We ran DFT (PBEsol) on Pt₄MoV [Pmmm] and found that its N(E) within ~0.2 eV of EF is 0.650 states/eV per atom, its modulus of rigidity (Hill average) is 144.3 GPa, its Young's modulus E in the Hill approximation is 371.6 GPa, its Voigt-Reuss-Hill Poisson ratio ν_VRH is 0.288, its aggregate compressional wave velocity VP is 5.237 km s⁻¹ and its S-wave velocity of the polycrystalline material is 2.859 km s⁻¹.

When MgCa₅SSe₅ [Cm] is calculated with evGW@r2SCAN, the computed energy gap is 4.45 eV.

When W₃TiTa₂ [Cmmm] is calculated with r2SCAN meta-GGA, the electron-phonon mass enhancement parameter λ is 0.729 and the 300 K electron mean free path is 5.357 nm.

When ZnO [R3m] is calculated with HSE06 hybrid DFT, the computed energy gap is 2.45 eV. Experiment gives ZnO (phase not stated) a band gap of 3.4 eV (Zn-excess phosphor).

When PdB [Cmcm] is calculated with HSE06 hybrid DFT, the N(E) within ~0.2 eV of EF is 0.270 states/eV per atom and the average Fermi velocity is 7.559 10⁵ m/s.

When Al₂Ga₅P₃Sb₄ [R3m] ((0001)-plane biaxial strain: -3%) is calculated with PET-OMAD-S (machine-learned potential), the frequency of the lowest Γ-point optical mode (negative values denote imaginary frequencies) is 26.48 cm-1.

When Co4Ni2Al5In [I4/mmm] is calculated with BEEF-vdW, the formation enthalpy is -0.45 eV/atom.

When SbB₄P₃As₂ [R3m] (under 6 GPa) is calculated with r2SCAN meta-GGA, the frequency of the lowest Γ-point optical mode (negative values denote imaginary frequencies) is 44.27 cm-1.